## Li5Co9As7 (space group P-6)
GGA-PBE results
magnetic moment: 0.00 μB/atom